Formula & Symmetry & Case & Method & Remark & Surface formation energy [J/m^2] \\
\hline
cubic sodium selenoantimonate & I$\bar{4}$3m & (0 0 1) surface plane, 14.8 Å film & MACE-MPA-0 (machine-learned potential) & - & 0.20 \\
InGaAlAs$_3$ & P3m1 & (11$\bar{2}$0) surface plane, 6.2 Å film & LDA & doubtful: it includes the strain energy of another functional's geometry & 0.78 \\
cinnabar cadmium telluride & - & (10$\bar{1}$0) surface plane, 5.2 Å film & PET-OMat-S (machine-learned potential) & - & 0.21 \\
beta-tin-type InSb & I-4m2 & (100) surface, 5.8 Å film & GGA-PBEsol & - & 0.28 \\